V5Pt (space group #65); AM05; density of states within about 0.2 eV of the Fermi level 0.855 states/eV per atom
ordered Sn0.5Ge0.5 (space group #187), under uniaxial strain of -3% in the [0001] direction; HSE06; density of states within about 0.2 eV of the Fermi level 0.024 states/eV per atom
RhPtAl2 (space group #65), at the lattice parameters of RhNiAl2; optPBE-vdW; density of states within about 0.2 eV of the Fermi level 0.485 states/eV per atom; mean Fermi velocity 5.665 10⁵ m/s
ordered Zr0.25Ti0.75C (space group #65); HSE03; density of states within about 0.2 eV of the Fermi level 0.104 states/eV per atom